Calculations on Al-site Si (Si(Al)) (site 1 of 2) in ordered Ga0.25Al0.75As (I-42m, no. 121) (on 1 of 15 sublattice sites) with DFT (r2SCAN) (remark: doubtful) yield a substitution energy of 2.16 eV. Calculations on Hf substituting for Sc (14-fold site) in Sc3GeN (Cmcm) (1 in 18) with DFT (PBEsol) yield a density of electronic states g(E) within roughly 0.4 eV on either side of the Fermi level of 0.672 states/eV per atom. Calculations on a neutral vacant S site (Va(S)) (next to 3 Mg and 3 Sr) in Sr2MgS3 (P-3m1, no. 164) (24 atoms per supercell) with DFT (r2SCAN) yield an average displacement of first-nearest-neighbor atoms away from the defect site of 0.000 Å and a maximum change in position of a host atom of 0.027 Å. With BEEF-vdW, we obtain for a (100) slab of ordered PdTeSe0.5S0.5 (P21, no. 4) (t_film = 18.3 Å) a density of electronic states g(E) within roughly 0.2 eV on either side of the Fermi level of 0.335 states/eV per atom. Calculations on a (110) slab of MoRh2Zn (P4/mmm, no. 123) (t_film = 5.9 Å) with DFT (r2SCAN) yield an E_vac − EF of 4.68 eV. Calculations on Al5GaSe6 (Cm, no. 8) with HSE06+D3(BJ) yield a formation energy from the elements of -0.76 eV atom⁻¹. With EV93, we obtain for a (100) slab of PtAu (Cmmm, no. 65) (t_film = 8.3 Å) an E_vac − EF of 4.40 eV. With hybrid DFT (HSE06), we obtain for a (11-20) slab of MgScS2 (R-3m, no. 166) (t_film = 3.6 Å) a density of electronic states g(E) within roughly 0.2 eV on either side of the Fermi level of 0.622 states/eV per atom. With DFT (r2SCAN), we obtain for a neutral N vacancy (next to 1 Al and 3 Ga) in Ga5AlN4P2 (P3) (36-atom cell, from the pure elements) an energy of formation of 3.33 eV. Calculations on the (010) surface of Ni2AlP (P21/c) (8.2 Å film) with r2SCAN+rVV10 yield a surface energy of 1.81 J/m^2. Calculations on Sn5S6Se4 (C2/m) with HSE06+D3 yield a mean interlayer d-spacing of 6.220 Å. Calculations on a (11-20) slab of LiBaP (P-6m2, no. 187) (t_film = 17.5 Å) with WC yield an electron affinity (EA) of 1.52 eV.